DFT results

DFT (r2SCAN) run on Ba2MgReO6 [Fm-3m] finished: energy release (−ΔE) on reactive uptake of CO₂ = 1.39 eV per molecule, CO₂ uptake by weight in the first reaction step = 12.6 %
DFT (r2SCAN) run on double perovskite Sr₂AlTaO₆ [Fm-3m] finished: energy release (−ΔE) on reactive uptake of CO₂ = 1.36 eV per molecule, CO₂ uptake by weight in the first reaction step = 13.8 %